formula & space group & case & theory & calculated band gap [eV] \\
\hline
NaYAsBr(11-20) surface & R3m, #160 & d_slab = 8.2 Å & HSE06@PBE & 2.36 \\